{"compound": "Co2PdNi4", "space_group": "R-3m", "method": "EAM (force field)", "lowest optical phonon at the zone centre (negative if imaginary) [cm⁻¹]": 53.71}
{"compound": "monoclinic Zr₃Ti₂TaN₆ (zirconium titanium tantalum nitride)", "space_group": "C2/m", "method": "PBEsol", "lowest optical phonon at the zone centre (negative if imaginary) [cm⁻¹]": 129.7}
{"compound": "trigonal intermetallic CoPdNi₂", "space_group": "P3m1", "method": "EAM (force field)", "lowest optical phonon at the zone centre (negative if imaginary) [cm⁻¹]": 70.31}
{"compound": "BiAsSe3", "space_group": "R3m", "method": "rVV10", "lowest optical phonon at the zone centre (negative if imaginary) [cm⁻¹]": 32.25}
{"compound": "cubic FrK₂As (francium potassium arsenide)", "space_group": "Fm3̄m", "method": "PET-MAD-S 1.6 (machine-learned potential)", "lowest optical phonon at the zone centre (negative if imaginary) [cm⁻¹]": 43.14}
{"compound": "TiNbO4", "space_group": "I41md", "method": "SevenNet-l3i5 (machine-learned potential)", "lowest optical phonon at the zone centre (negative if imaginary) [cm⁻¹]": 85.24}
{"compound": "tetragonal intermetallic Sc₅IrIn₄", "space_group": "P4/mmm", "method": "MACE-MPA-0 (machine-learned potential)", "lowest optical phonon at the zone centre (negative if imaginary) [cm⁻¹]": 42.12}
{"compound": "Ti3Ir2NiIn2Al", "space_group": "Amm2", "method": "PBEsol", "lowest optical phonon at the zone centre (negative if imaginary) [cm⁻¹]": 86.89}
{"compound": "Nb5Ru6Pt", "space_group": "Immm", "method": "PET-OMAD-S (machine-learned potential)", "lowest optical phonon at the zone centre (negative if imaginary) [cm⁻¹]": 70.24}
{"compound": "tetragonal intermetallic Hf₈Al", "space_group": "I4/mmm", "method": "PET-OMat-S (machine-learned potential)", "lowest optical phonon at the zone centre (negative if imaginary) [cm⁻¹]": 72.88}
{"compound": "orthorhombic RbHg₂InTe₄ (rubidium mercury indium telluride)", "space_group": "I222", "method": "PBEsol", "lowest optical phonon at the zone centre (negative if imaginary) [cm⁻¹]": 20.22}
{"compound": "tetragonal intermetallic PtPd₈", "space_group": "I4/mmm", "method": "EAM (force field)", "lowest optical phonon at the zone centre (negative if imaginary) [cm⁻¹]": 101.2}